Task: estimate the r2SCAN meta-GGA result for TaCr2 (Fd-3m) (+2.25% biaxial strain in (111), no Poisson relaxation) (remark: doubtful).
Answer: strain-induced change in total energy 23.73 meV/atom

Q: What does PBEsol+D3(BJ) give for Cu2ZnSnS4 (I-4) (-4.5% uniaxial strain along [001])?
A: The strain-induced change in total energy is 5.919 meV/atom and the uniaxial stress (+ tensile, − compressive) is -2.045 GPa.

Q: What does SCAN give for RbCl2F (P4/mmm) (uniaxial [100] strain of -0.5%)?
A: The strain-induced change in total energy is 0.135 meV/atom and the uniaxial stress (+ tensile, − compressive) is -0.127 GPa.

Task: estimate the rVV10 result for Au2Tl2I3Br5 (P1) (+3% biaxial strain in the (001) plane).
Answer: strain-induced change in total energy 4.068 meV/atom and average in-plane normal stress (+ tensile, − compressive) 0.556 GPa

Task: estimate the PET-OMat-S (machine-learned potential) result for ScInAl2N4 (C2/m) (biaxially strained by +1.6% in the (100) plane).
Answer: strain-induced change in total energy 7.573 meV/atom and average in-plane normal stress (+ tensile, − compressive) 7.152 GPa

Q: What does MEAM (force field) give for cubic Pt3Al (biaxially strained by +1.6% in the (110) plane)?
A: The strain-induced change in total energy is 8.056 meV/atom and the average in-plane normal stress (+ tensile, − compressive) is 5.510 GPa.

Q: What does PET-OMAD-S (machine-learned potential) give for InAl3P2As2 (P-4m2) (uniaxial [110] strain of +2%)?
A: The strain-induced change in total energy is 1.862 meV/atom and the uniaxial stress (+ tensile, − compressive) is 1.334 GPa.

Task: estimate the DFT (PBEsol) result for Hf2TiN2 (R-3m) (+2.25% shear strain between [0001] and [1-100]).
Answer: strain-induced change in total energy 2.213 meV/atom and tangential stress 2.285 GPa

Task: estimate the Stillinger-Weber (force field) result for Hg2Cd3S4Se (R3m) (biaxially strained by +3% in the (0001) plane).
Answer: strain-induced change in total energy 16.65 meV/atom and average in-plane normal stress (+ tensile, − compressive) 3.360 GPa

Task: estimate the DFT (PBEsol) result for Al7As2Sb5 (R3m) (+2% [11-20] uniaxial strain, lateral dimensions fixed).
Answer: strain-induced change in total energy 3.411 meV/atom and uniaxial stress (+ tensile, − compressive) 1.969 GPa

Q: What does vdW-DF give for CaNb2O6 (C2/m) (biaxially strained by +0.5% in the (001) plane)?
A: The strain-induced change in total energy is 0.561 meV/atom and the average in-plane normal stress (+ tensile, − compressive) is 0.949 GPa.

Task: estimate the PET-OMAD-S+D3(BJ) (machine-learned potential) result for AgTaCl6 (R-3) (biaxially strained by -0.75% in the (0001) plane).
Answer: strain-induced change in total energy 0.408 meV/atom and average in-plane normal stress (+ tensile, − compressive) -0.396 GPa